First-principles data

[hybrid DFT (HSE06)] cubic Y2O3 (space group Ia-3), N on O's site next to Si on Y's site, charge -1, spin 1/2, on the Y site with 6 O at a mean 2.28 Å, about C1 symmetry, nucleus: Si with 3 O at 1.69 to 1.73 Å and 1 N at 1.74 Å, part of the defect, 3.77 Å from the atom with the most spin (remark: this charge is never the stable one): net spin on the atom (in its Voronoi cell) = 0.005 electrons, net s spin on the atom (in its PAW sphere) = 0.002 electrons, net p spin on the atom (in its PAW sphere) = 0.002 electrons
[ωB97M-V/SMD//B3LYP-D4] first transition state in the aqueous oxidation of the Si-Si bond of Si(NH2)3-SiH3 (a cluster model of silicon-rich nitride) by HO2⁻, 3 further explicit waters, etchant at 1 mol/L, multistep oxidation; at this point: Si-O forms: Si-Si Wiberg bond order (bond to the leaving group) = 0.89, intrinsic atomic orbital charge on the central Si = 1.37 e, intrinsic atomic orbital charge on the leaving Si = 0.29 e, Si-O Wiberg bond order (forming bond) = 0.18
[rev-vdW-DF2] CH₃O(a) → HCHO(a) + H(a) on RuAl(110)-Al/Ru (remark: this method missed its lab check): activation barrier from the adsorbed reactant = 0.64 eV
[harmonic transition-state theory on rev-vdW-DF2] cleavage of CH₃CH₂OH* into CH₂CH₂OH* and H* on the (0001) face of ruthenium predosed with 3.1 Me-amd per square nanometre, 1.59 nm² cell, Me-amd: N,N'-dimethylacetamidinate (remark: this method missed its lab check on clean surfaces' barriers): log10 of the forward rate constant in s⁻¹ (200 °C) = 1.6, log10 of the forward rate constant in s⁻¹ (300 °C) = 3.3, log10 of the forward rate constant in s⁻¹ (400 °C) = 4.6, log10 of the backward rate constant in s⁻¹ (300 °C, per site at unit coverages) = 7.8, log10 of the reaction probability per collision from the gas (300 °C, if the layer doesn't block it) = -9.3